DFT results

Q: What does HSE06+SOC give for the In0.5Al0.125Ga0.375Sb/InSb heterojunction (substrate: InAs0.3125Sb0.6875(001))?
A: The conduction-band edge of the second layer above that of the first layer is -0.060 eV, the valence-band edge of the first layer above that of the second layer is -0.107 eV, the theoretical bandgap of the first layer is 0.277 eV and the theoretical bandgap of the second layer is 0.111 eV.

Task: estimate the a dielectric-dependent hybrid+SOC result for the NaxAg1−xTaO3 (x = 0.5)/KTaxSb1−xO3 (x = 0.75) heterojunction (substrate: KTaO3(001)) (remark: this method failed a lab check: barrier for electrons).
Answer: conduction-band edge of the second layer above that of the first layer -0.037 eV

Q: What does HSE06+SOC give for In0.5625Al0.4375As0.875Sb0.125/In0.5625Al0.4375As0.5625P0.4375 on InP(001)?
A: The conduction-band edge of the second layer above that of the first layer is 0.219 eV, the valence-band edge of the first layer above that of the second layer is 0.357 eV, the theoretical bandgap of the first layer is 1.039 eV and the theoretical bandgap of the second layer is 1.614 eV.

Q: What does a dielectric-dependent hybrid+SOC give for NaTa0.5Sb0.5O3/K0.5Ag0.5TaO3 on BiAl0.75Sc0.25O3(001) (remark: this method failed a lab check: barrier for electrons)?
A: The conduction-band edge of the second layer above that of the first layer is -1.089 eV.